Simulation summary

At the r2SCAN level, N_Si–Se_Si in c-Si (charge 0, C3v symmetry, local vibrational mode: the only one, 2-fold degenerate) shows a kinetic energy distribution (KED) fraction for the N atom in the defect of 0.78, a kinetic energy fraction of the mode localised on the largest contributor of the 3 Si neighbours at 1.83 Å from the defect N of 0.07, a 2nd highest kinetic energy distribution (KED) fraction among the 3 silicon atoms 1.83 Å from the defect's nitrogen of 0.07 and a squared amplitude of the normalised mass-weighted eigenvector on a Si atom 1.83 Å from the defect N, 3rd largest of 3 such values of 0.07.